Calculated properties

[r²SCAN+U shifted to the HSE06 gap] Co2Mn3O8 [Pmn21]: refractive index in the long-wavelength limit = 2.52, optical dielectric constant = 6.35, refractive index at 589 nm = 2.78, long-wavelength Δn = 0.184, Δn at 589 nm = 0.260, photon energy at which the direct absorption coefficient reaches 1 μm⁻¹ = 2.44 eV
[r²SCAN+rVV10 shifted to the HSE06 gap] PbCl2-type tin(II) chloride: refractive index in the long-wavelength limit = 2.20, optical dielectric constant = 4.84, refractive index at 589 nm = 2.30, long-wavelength Δn = 0.093, Δn at 589 nm = 0.104, νd = 18
[r²SCAN+rVV10 shifted to the HSE06 gap] TlHIBr [R3m]: refractive index in the long-wavelength limit = 1.91, optical dielectric constant = 3.67, refractive index at 589 nm = 1.99, long-wavelength Δn = 0.211, Δn at 589 nm = 0.238, νd = 16
[r²SCAN+rVV10 shifted to the HSE06 gap] C5H4Br13Cu5N [P-1]: refractive index in the long-wavelength limit = 2.20, optical dielectric constant = 4.86, refractive index at 589 nm = 2.76, long-wavelength Δn = 0.715, Δn at 589 nm = 1.748, photon energy at which the direct absorption coefficient reaches 1 μm⁻¹ = 1.90 eV
[r²SCAN shifted to the HSE06 gap] Al2 Ru3 Si3 [P-1, triclinic]: refractive index in the long-wavelength limit = 4.40, optical dielectric constant = 19.4, refractive index at 589 nm = 4.71, long-wavelength Δn = 0.344, Δn at 589 nm = 0.841, photon energy at which the direct absorption coefficient reaches 1 μm⁻¹ = 0.62 eV
[r²SCAN+rVV10 shifted to the HSE06 gap] Cl1 F1 H1 Rb3 [P21/m, monoclinic]: refractive index in the long-wavelength limit = 1.54, optical dielectric constant = 2.37, refractive index at 589 nm = 1.56, long-wavelength Δn = 0.006, Δn at 589 nm = 0.006, νd = 34
[r²SCAN+rVV10 shifted to the HSE06 gap] C10H10Br6N2O2U [P-1, triclinic]: refractive index in the long-wavelength limit = 1.81, optical dielectric constant = 3.26, refractive index at 589 nm = 1.85, long-wavelength Δn = 0.280, Δn at 589 nm = 0.310, νd = 21
[r²SCAN+rVV10 shifted to the HSE06 gap] Br6 Pb1 Rb2 Sn1 [P21/c, monoclinic]: refractive index in the long-wavelength limit = 2.11, optical dielectric constant = 4.45, refractive index at 589 nm = 2.32, long-wavelength Δn = 0.041, Δn at 589 nm = 0.030, photon energy at which the direct absorption coefficient reaches 1 μm⁻¹ = 2.34 eV
[r²SCAN shifted to the HSE06 gap] Ba1 Ir4 Se8 [C2/m, monoclinic]: refractive index in the long-wavelength limit = 3.56, optical dielectric constant = 12.7, refractive index at 589 nm = 4.46, long-wavelength Δn = 0.125, Δn at 589 nm = 0.568, photon energy at which the direct absorption coefficient reaches 1 μm⁻¹ = 1.73 eV
[r²SCAN shifted to the HSE06 gap] TlSrF5 [C2/c]: refractive index in the long-wavelength limit = 1.63, optical dielectric constant = 2.66, refractive index at 589 nm = 1.65, long-wavelength Δn = 0.037, Δn at 589 nm = 0.038, νd = 46
[r²SCAN+rVV10 shifted to the HSE06 gap] C32H26Mn2N4O10 [P-1]: refractive index in the long-wavelength limit = 1.79, optical dielectric constant = 3.22, refractive index at 589 nm = 1.85, long-wavelength Δn = 0.425, Δn at 589 nm = 0.485, photon energy at which the direct absorption coefficient reaches 1 μm⁻¹ = 2.94 eV
[r²SCAN shifted to the HSE06 gap] LaGaF6 [R-3m]: refractive index in the long-wavelength limit = 1.53, optical dielectric constant = 2.35, refractive index at 589 nm = 1.54, long-wavelength Δn = 0.017, Δn at 589 nm = 0.018, νd = 110